DFT results

| Compound | Space group | Case | Theory | Remark | Result |
|---|---|---|---|---|---|
| Sr2NiTaO6 | Fm-3m | - | PBEsol+SOC | - | density of states within about 0.2 eV of the Fermi level 0.151 states/eV per atom; largest spin moment on one atom 0.813 μB; largest orbital moment on one atom, in size 0.076 μB |
| Ba2LuWO6 | P4/mmm | -2% uniaxial strain along [100] | MVS | - | density of states within about 0.2 eV of the Fermi level 0.135 states/eV per atom |
| Bi<sub>2</sub>CaTl<sub>2</sub> | Cmcm, no. 63 | - | HSE | doubtful | density of states within about 0.2 eV of the Fermi level 0.407 states/eV per atom |
| TiMoCo3Al3 | P-4m2 | - | vdW-DF2 | - | density of states within about 0.2 eV of the Fermi level 0.693 states/eV per atom |
| Mg<sub>7</sub>Sn | Fm-3m, no. 225 | biaxially strained by +2% in the (001) plane | r²SCAN | - | density of states within about 0.2 eV of the Fermi level 0.369 states/eV per atom; energy relative to the unstrained cell 3.773 meV/atom; mean in-plane stress, positive in tension 1.071 GPa |
| plutonium diselenide | P4/nmm, no. 129 | biaxially strained by +0.5% in the (001) plane | PBEsol+SOC | - | density of states within about 0.2 eV of the Fermi level 1.989 states/eV per atom; largest spin moment on one atom 4.654 μB; largest orbital moment on one atom, in size 2.484 μB |
| HfSe<sub>4</sub>W | P2/m, no. 10 | - | LAK | - | density of states within about 0.2 eV of the Fermi level 0.507 states/eV per atom |
| InMnPt<sub>6</sub> | P4/mmm, no. 123 | [110], [001] shear strain component = +3.6% | GGA-PBEsol | - | density of states within about 0.2 eV of the Fermi level 0.759 states/eV per atom; spin polarisation near the Fermi level 15.07 %; largest spin moment on one atom 3.617 μB; energy relative to the unstrained cell 5.735 meV/atom; shear stress 3.373 GPa |
| Y3PdIn5 | P-62m | - | optPBE-vdW | - | density of states within about 0.2 eV of the Fermi level 0.331 states/eV per atom |
| Co3CuNi4 | Cm | - | GGA-PBEsol | - | density of states within about 0.2 eV of the Fermi level 1.140 states/eV per atom; spin polarisation near the Fermi level -71.37 %; largest spin moment on one atom 1.722 μB |
| CPbTa<sub>3</sub> | Cmcm, no. 63 | - | GGA-PBEsol | - | density of states within about 0.2 eV of the Fermi level 0.536 states/eV per atom; shear modulus (Hill average) 62.51 GPa; Young's modulus (Hill average) 165.7 GPa; Poisson's ratio (Hill average) 0.325; longitudinal speed of sound in a polycrystal 3.984 km/s; transverse speed of sound in a polycrystal 2.028 km/s |
| FeNi<sub>4</sub>Pt<sub>4</sub> | I4/mmm, no. 139 | under uniaxial strain of -2.4% in the [100] direction, other dimensions fixed | vdW-DF2 | - | density of states within about 0.2 eV of the Fermi level 0.974 states/eV per atom; spin polarisation near the Fermi level -18.11 %; largest spin moment on one atom 2.815 μB |
| Lu4CSe3 | Cmmm | on the lattice of Lu4CS3 | r²SCAN | - | density of states within about 0.2 eV of the Fermi level 0.239 states/eV per atom |
| EuZnIn | Imm2 | - | r²SCAN | - | density of states within about 0.2 eV of the Fermi level 1.027 states/eV per atom; spin polarisation near the Fermi level 71.71 %; largest spin moment on one atom 6.953 μB |
| HgPb<sub>4</sub>Te<sub>5</sub> | I4/mmm, no. 139 | - | HSE | doubtful: the average over energy may be far from the value at the Fermi level itself, and can even change the other way | density of states within about 0.2 eV of the Fermi level 0.090 states/eV per atom |
| Co<sub>2</sub>Rh<sub>3</sub>Ru<sub>3</sub> | Pmm2, no. 25 | [010], [001] shear strain component = +4.5% | r²SCAN | - | density of states within about 0.2 eV of the Fermi level 1.071 states/eV per atom; spin polarisation near the Fermi level 1.97 %; largest spin moment on one atom 1.931 μB; energy relative to the unstrained cell 8.805 meV/atom; shear stress 4.699 GPa |